DFT results

rock-salt TiN (Fm-3m) | PBE (remark: without LO-TO splitting) | highest Γ-point phonon frequency: 505 cm-1
wurtzite CdSe (P63mc) | PET-MAD-S 1.6+D3(BJ) (machine-learned potential) (remark: without LO-TO splitting) | highest Γ-point phonon frequency: 189 cm-1
Yb2SO (P4/mmm) | MACE-MPA-0+D3(BJ) (machine-learned potential) (remark: without LO-TO splitting) | highest Γ-point phonon frequency: 321 cm-1
CuAg2Br3 (P-3m1) | PBEsol (remark: without LO-TO splitting) | highest Γ-point phonon frequency: 146 cm-1